First-principles data

formula, space group, case, theory, remark, formation enthalpy [eV]
ordered GeS0.375Te0.625, "Pm, no. 6", "neutral Ge on the Te site (site 1 of 5), 32-atom cell, μ_i = μ_i(pure element)", DFT (LDA), doubtful: it includes the strain energy of another functional's geometry, 1.3
Zr2Ni3Sn2, R3m, "neutral Zr vacancy (11-fold site), 28-atom cell, from the pure elements", DFT-HSE06, doubtful: it includes the strain energy of another functional's geometry, 3.4
YNi6Ge6, "P-31m, no. 162", "neutral Ni-site vacancy, 39-atom cell, μ_i = μ_i(pure element)", DFT-HSE06, doubtful: it includes the strain energy of another functional's geometry, 1.1
ordered InP0.8As0.2, "C2/m, no. 12", "neutral O at an interstitial site, 30-atom cell, μ_i = μ_i(pure element)", DFT-r2SCAN, -, -2.3
Sc6As5Te, "C2/m, no. 12", "neutral Te on the As site (site 1 of 3), 36-atom cell, μ_i = μ_i(pure element)", MS1, doubtful: it includes the strain energy of another functional's geometry, 0.7
V2RhC, "P63/mmc, no. 194", "neutral vanadium-site vacancy, 32-atom cell, μ_i = μ_i(pure element)", DFT-r2SCAN, -, 3.8
Mg3MoO6, "R3, no. 146", "neutral Mg on the Mo site, 70-atom cell, μ_i = μ_i(pure element)", DFT-PBEsol, -, 8.3
Ag2SnSbTe4, "P2/m, no. 10", "neutral Ag on the Sb site, 32-atom cell, μ_i = μ_i(pure element)", PET-MAD-S 1.6 (machine-learned potential), -, 0.4